{"compound": "CsAu3S2", "space_group": "P-3m1", "method": "DFT-r2SCAN", "energy of formation [eV/atom]": -0.57}
{"compound": "Cs6ZnTl6Ge6 (01-12) surface", "space_group": "R-3", "method": "DFT-r2SCAN", "surface energy [J/m2]": 0.17}
{"compound": "SiO(SeO3)", "space_group": "Pna21", "method": "r2SCAN+rVV10", "energy of formation [eV/atom]": -1.81}
{"compound": "CsTbO2", "space_group": "P6_3/mmc", "method": "r2SCAN+rVV10", "remark": "4f moments left out", "net moment [μB/atom]": 0.00}